Calculated properties

With revTPSS, we obtain for B1 PbSe ((001) in-plane biaxial strain of +1%) a strain energy per atom of 2.470 meV/atom and a direction-averaged in-plane stress σ<sub>ip</sub> (positive for tension) of 1.335 GPa.

With PW91, we obtain for LaNi<sub>2</sub>Si (No. 166) an average DOS within approximately ±0.2 eV of the Fermi level of 0.714 states/eV per atom and a mean Fermi velocity ⟨v<sub>F</sub>⟩ of 4.174 10⁵ m/s.

With DFT-LDA, we obtain for ordered Ca<sub>0.25</sub>Ba<sub>0.75</sub>O<sub>2</sub> (No. 148) (remark: doubtful) a heat of formation of -2.13 eV atom⁻¹.

Calculations on Hf<sub>2</sub>O<sub>6</sub>Ti (No. 164) (at the lattice parameters of Hf<sub>2</sub>ZrO<sub>6</sub>) with PW91 yield a directional harmonic mean hole mass ⟨1/m<sub>h</sub>*⟩⁻¹ of 0.708 m_e.

With DFT-LDA, we obtain for monoclinic BiNbTe5 (Pm) (remark: doubtful) an average electron effective mass of 2.04 m_e.

With MACE-MPA-0 (machine-learned potential), we obtain for Heusler CuNi<sub>2</sub>Sn a heat of formation of -0.14 eV atom⁻¹.

Calculations on Pb3ZrHf2O9 (Pm) with DFT-LDA yield a mean atomic volume of 13.9 Å³/atom.

Calculations on AlTi (No. 129) (+3% strain along the [110] axis, no transverse cell relaxation) with DFT-LDA yield an average DOS within approximately ±0.2 eV of the Fermi level of 0.980 states/eV per atom.